Within HSE06@PBE, P on the N site (PN) (site 6 of 6) in In$_2$Ga$_3$AlN$_6$ in P3m1 (1 out of 24) is found to have a calculated largest gap near E$_F$ of 1.478 eV and a calculated HOMO-LUMO energy gap ΔE$_{HL}$ of 1.478 eV.

Within HSE06@PBE, a neutral Sb-on-Bi antisite defect (SbBi) in kyawthuite (BiSbO$_4$) (periodic cell with 36 atoms) is found to have a calculated largest gap near E$_F$ of 3.468 eV and a calculated HOMO-LUMO energy gap ΔE$_{HL}$ of 3.468 eV.

Within r2SCAN, MgCd$_3$Zn$_2$O$_6$ in P3m1 is found to have a calculated largest gap near E$_F$ of 0.403 eV and a calculated HOMO-LUMO energy gap ΔE$_{HL}$ of 0.403 eV.

Bi on the Se site (BiSe) (site 3 of 5) in ordered WSe$_{1.25}$Te$_{0.75}$ in P3m1 (1 out of 15) was studied in HSE06, where its calculated largest gap near E$_F$ equals 0.822 eV and its calculated HOMO-LUMO energy gap ΔE$_{HL}$ equals 0.000 eV.